Calculated properties

Q: What does DFT (PBE) give for HfTaC2 (P4/mmm) (at 15 GPa)?
A: The calculated bandgap is 0.00 eV.